DFT results

According to DFT (r2SCAN), Y5MgAl4 (P4/mmm) has a per-atom electron population of the occupied Y(4d) states of 2.3, a mean energy of the filled yttrium 4d states measured from the Fermi level of -1.86 eV, a per-atom electron population of the occupied Al(3p) states of 2.2 and a mean energy of the filled aluminum 3p states measured from the Fermi level of -2.16 eV. According to DFT (r2SCAN), CaVSeO6 (P-31c) has a dE_g/dP of -2.2 meV/GPa, a computed band gap volume deformation potential of 0.24 eV, a computed V(∂Eg^dir/∂V) of 0.34 eV, a d(log moment)/d(log volume) of 0.17 and a bulk modulus of 108 GPa. According to DFT (r2SCAN), Sn2P5O15 (Pc) has an average volume per atom of 14.1 Å3/atom. At the DFT (r2SCAN) level, KGdP2O7 (C2) shows an avg. spin mag. moment per Gd (own + induced) of 7 μ_B. At the r2SCAN+rVV10 level, Rb5NpS6 (C2/m) shows an average volume per atom of 31.7 Å3/atom. At the DFT (r2SCAN) level, KCuPuS3 (Cmcm) shows a magnitude of e²qQ/h at the Cu site of 3.78 MHz and a maximum copper nuclear quadrupole resonance (NQR) frequency of 2.03 MHz. At the r2SCAN+U level, CoFeGe2O6 (C2/c) shows an electron DOS mass mde of 0.36 m₀, a Nc at 300 K of 5.5e+18 cm^-3, an energy offset of the next same-spin conduction band of 0.98 eV, a valence-band hole effective mass of 16 m₀, a hole density-of-states effective mass of 12 m₀ and a valence band effective density of states Nv at 300 K of 1e+21 cm^-3. At the DFT (r2SCAN) level, BaSr2Au4 (Immm) shows an average volume per atom of 29.1 Å3/atom. At the DFT (r2SCAN) level, Sc3VC3 (Cmcm) shows a Fermi-level DOS projected onto Sc 3d orbitals (per eV per Sc atom) of 0.10, a Fermi-level DOS projected onto V 3d orbitals (per eV per V atom) of 0.082 and a Fermi-level DOS projected onto C 2p orbitals (per eV per C atom) of 0.056. According to DFT (r2SCAN), Sr3InGe3 (C2/m) has a D(EF) of 0.18 per eV per atom. At the DFT (r2SCAN) level, L12 TbTl3 shows a D(EF) of 0.47 per eV per atom. According to r2SCAN+rVV10, C9H5ClCrO3 (P212121) has an average volume per atom of 11.6 Å3/atom. At the hybrid DFT (HSE06) level, Bi2MgTiO6 (P4mm) shows a computed bandgap of 2.34 eV. According to DFT (r2SCAN), Cs3In3(PO4)4 (C2/c) has an energy above the convex hull of 0.0 meV atom⁻¹, a cohesion energy of 4.97 eV atom⁻¹ and a density of 4.48 g cm⁻³. At the DFT (r2SCAN) level, Sr2RhIrGa4 (Amm2) shows an imaginary dielectric function ε2 (interband only) at 3 eV of 7.1 and an imaginary dielectric function ε2 (interband only) at 5 eV of 5.2. According to r2SCAN+U, BaFeCr2O8 (C2/m) has a mean Bader atomic volume of barium of 25.2 Å^3, a mean Bader atomic volume of iron of 8.7 Å^3, a mean Bader atomic volume of chromium of 7.3 Å^3 and a mean Bader atomic volume of oxygen of 16.3 Å^3.